Calculated properties

Sc4Ru3Pt (space group R-3m); r2SCAN; formation energy -0.83 eV/atom